Simulation summary

r2SCAN+rVV10 gives a single F adatom on clean MgO(100) a d<sub>TS</sub>(ad–Mg), shortest, lowest-barrier hop of 1.99 Å, a vertical distance above the clean surface's outermost atom at the saddle of the minimum-barrier hop of 1.63 Å, a Bader charge at the transition state for the most favourable hop of -0.69 e and an absolute Hirshfeld spin moment of the adatom at the saddle point of the easiest hop of 0.29 μ_B.